Crystal; Space group; System; Functional; Remark; Result
theta-aluminum oxide; -; interstitial hydrogen atom next to a vacancy on the aluminum sublattice (H_i–V_Al), C1 geometry, q = 0; HSE06 at r2SCAN's lattice; -; "bond length H-O (at the defect) 0.962 Å; distance H···O (to the nearest acceptor that the defect's H faces) 2.12 Å"
zirconium orthosilicate (ZrSiO4); #141; interstitial hydrogen atom next to a lanthanum dopant on a zirconium site (H_i–La_Zr), C1 geometry, q = 0; PBEsol at r2SCAN's lattice; -; "bond length H-O (at the defect, 96-site cell, one k-point) 1.027 Å; distance H···O (to the nearest acceptor that the defect's H faces, 96-site cell, one k-point) 1.7 Å"
rhombohedral perovskite LAO; -; interstitial hydrogen atom next to a vacancy on the lanthanum sublattice (H_i–V_La), C2 geometry, q = -2; RPBE at r2SCAN's lattice; -; bond length H-O (at the defect) 0.974 Å
hexagonal lanthana; #164; interstitial hydrogen atom next to a germanium dopant on a lanthanum site (H_i–Ge_La), C1 geometry, q = +2; HSE06 at r2SCAN's lattice; -; "bond length H-O (at the defect) 0.972 Å; distance H···O (to the nearest acceptor that the defect's H faces) 1.901 Å"
antiferrodistortive STO; -; interstitial hydrogen atom (H_i), in the +1 charge state, C1 site symmetry (approximately C2v); r²SCAN; the perfect host has unstable modes in r2SCAN; "bond length H-O (at the defect) 0.968 Å; distance H···O (to the nearest acceptor that the defect's H faces) 2.031 Å; net spin moment 0 μB"